DFT results

- Fe<sub>3</sub>Co(101) in I4/mmm, terminated by half a plane of Fe over Fe, Fe and Co: DFT (r2SCAN) on-site magnetic moment μ of the outermost Fe atoms 3.10 Bohr magnetons, on-site magnetic moment μ of the outermost Co atoms 1.93 Bohr magnetons
- CeZn3 in Pnma, (101) surface, ending in Zn over Ce: DFT (r2SCAN) on-site magnetic moment μ of the outermost Ce atoms 1.09 Bohr magnetons
- Gd<sub>2</sub>GeO<sub>5</sub>(210) in Pnma, terminated by 3 O over 2 O: DFT (r2SCAN) on-site magnetic moment μ of the outermost Gd atoms 6.84 Bohr magnetons
- GdB3O6 in C2/c, (010) surface, ending in 2 B over 2 O: DFT (r2SCAN) on-site magnetic moment μ of the outermost Gd atoms 6.88 Bohr magnetons
- cubic GeV<sub>4</sub>S<sub>8</sub>(110), terminated by S over half a plane of S and V: DFT (r2SCAN) on-site magnetic moment μ of the outermost V atoms 0.89 Bohr magnetons
- FeTa<sub>2</sub>O<sub>6</sub>(001) in P4<sub>2</sub>/mnm, terminated by half a plane of FeO<sub>2</sub> over Ta: r2SCAN+U on-site magnetic moment μ of the outermost Fe atoms 3.20 Bohr magnetons
- CePtAl<sub>4</sub>Ge<sub>2</sub>(10-14) in R-3m, terminated by Al over Al and Ge: DFT (r2SCAN) on-site magnetic moment μ of the outermost Ce atoms 1.04 Bohr magnetons
- Cr<sub>3</sub>Rh(111) in Pm-3n, terminated by half a plane of Cr over Rh: DFT (r2SCAN) on-site magnetic moment μ of the outermost Cr atoms 3.44 Bohr magnetons
- La<sub>2</sub>MgRuO<sub>6</sub>(10-11) in R-3, terminated by half a plane of Ru over O: DFT (r2SCAN) on-site magnetic moment μ of the outermost Ru atoms 0.63 Bohr magnetons
- YFeSi<sub>2</sub>(10-1) in P2<sub>1</sub>/m, terminated by Si over Si and Fe: DFT (r2SCAN) on-site magnetic moment μ of the outermost Fe atoms 0.83 Bohr magnetons
- BiFeO4 in I41md, (100) surface, ending in O over BiFeO2: DFT (r2SCAN) on-site magnetic moment μ of the outermost Fe atoms 2.81 Bohr magnetons
- Eu<sub>2</sub>PI(0001) in R-3m, terminated by half a plane of I over Eu: r2SCAN+rVV10 on-site magnetic moment μ of the outermost Eu atoms 6.79 Bohr magnetons
- AgVP<sub>2</sub>S<sub>6</sub>(110) in P2/c, terminated by half a plane of S over S, Ag, P, half a plane of S and S: r2SCAN+rVV10 on-site magnetic moment μ of the outermost V atoms 1.70 Bohr magnetons
- Na2Ni(SeO4)2·2H2O in P-1, (01-1) surface, ending in Na over H: r2SCAN+U on-site magnetic moment μ of the outermost Ni atoms 1.72 Bohr magnetons
- BaMnSb<sub>2</sub>(101) in I4/mmm, terminated by half a plane of Sb over Sb and Mn: r2SCAN+rVV10 on-site magnetic moment μ of the outermost Mn atoms 4.14 Bohr magnetons
- CrFe<sub>3</sub>Al<sub>2</sub>(021) in Cmmm, terminated by half a plane of Al over Fe: DFT (r2SCAN) on-site magnetic moment μ of the outermost Fe atoms 2.89 Bohr magnetons
- Yb<sub>2</sub>(C<sub>2</sub>O<sub>4</sub>)(HPO<sub>3</sub>)<sub>2</sub>·4H<sub>2</sub>O(100) in P-1, terminated by OH (out of OH<sub>2</sub>) over H (out of OH<sub>2</sub>) and O: DFT (r2SCAN) on-site magnetic moment μ of the outermost Yb atoms 0.93 Bohr magnetons
- BaFeN<sub>2</sub>(010) in Cmce, terminated by Fe over 2 N: DFT (r2SCAN) on-site magnetic moment μ of the outermost Fe atoms 1.14 Bohr magnetons
- Sr2TiMoO6 in C2/m, (100) surface, ending in 2 O over Sr2TiMoO2: r2SCAN+U on-site magnetic moment μ of the outermost Mo atoms 0.83 Bohr magnetons
- TiVF<sub>6</sub>(100) in Fm-3m, terminated by F over TiVF<sub>4</sub>: r2SCAN+U on-site magnetic moment μ of the outermost V atoms 2.12 Bohr magnetons
- EuNi<sub>2</sub>P<sub>4</sub>(010) in Fddd, terminated by 2 P over EuNi<sub>2</sub>: DFT (r2SCAN) on-site magnetic moment μ of the outermost Eu atoms 6.84 Bohr magnetons
- Mn<sub>2</sub>VSbO<sub>6</sub>(10-1) in P2<sub>1</sub>/c, terminated by half a plane of O over half a plane of O and O: r2SCAN+U on-site magnetic moment μ of the outermost Mn atoms 3.88 Bohr magnetons, on-site magnetic moment μ of the outermost V atoms 0.14 Bohr magnetons
- Cr<sub>2</sub>Te<sub>3</sub>(10-11) in P-31c, terminated by half a plane of Cr over Te: DFT (r2SCAN) on-site magnetic moment μ of the outermost Cr atoms 3.58 Bohr magnetons
- Ca<sub>3</sub>IrO<sub>6</sub>(10-1) in P2<sub>1</sub>/c, terminated by O over O: DFT (r2SCAN) on-site magnetic moment μ of the outermost Ir atoms 0.99 Bohr magnetons
- Na<sub>2</sub>Mn(SO<sub>4</sub>)<sub>2</sub>(11-1) in C2/c, terminated by half a plane of O over MnO<sub>3</sub>: r2SCAN+U on-site magnetic moment μ of the outermost Mn atoms 4.13 Bohr magnetons
- Sc<sub>5</sub>Al(110) in Cmmm, terminated by half a plane of Sc over Sc and Sc: DFT (r2SCAN) on-site magnetic moment μ of the outermost Sc atoms 0.41 Bohr magnetons
- Bi2CoO3(SO4) in Pbcm, (121) surface, ending in O over Co (out of CoO), O (out of CoO) and BiO: r2SCAN+U+rVV10 on-site magnetic moment μ of the outermost Co atoms 2.47 Bohr magnetons
- tokyoite (Ba<sub>2</sub>MnV<sub>2</sub>O<sub>8</sub>(OH)), (10-1) surface plane, terminated by 2 O (out of BaO<sub>2</sub>) over Ba (out of BaO<sub>2</sub>) and 2 V: r2SCAN+U on-site magnetic moment μ of the outermost Mn atoms 3.33 Bohr magnetons
- NiPS<sub>3</sub>(001) in C2/m, terminated by 3 S over P: r2SCAN+rVV10 on-site magnetic moment μ of the outermost Ni atoms 1.39 Bohr magnetons
- Y<sub>2</sub>FeAl<sub>4</sub>Ge<sub>2</sub>(103) in I4/mmm, terminated by Y over Al: DFT (r2SCAN) on-site magnetic moment μ of the outermost Fe atoms 1.71 Bohr magnetons
- Rb<sub>2</sub>Ni(SeO<sub>4</sub>)<sub>2</sub>·6H<sub>2</sub>O(010) in P2<sub>1</sub>/c, terminated by O over OH: r2SCAN+U on-site magnetic moment μ of the outermost Ni atoms 1.73 Bohr magnetons
- Ba<sub>4</sub>MnTaO<sub>8</sub>(010) in Cmmm, terminated by Ba<sub>2</sub>O<sub>2</sub> over MnTaO<sub>4</sub>: r2SCAN+U on-site magnetic moment μ of the outermost Mn atoms 3.35 Bohr magnetons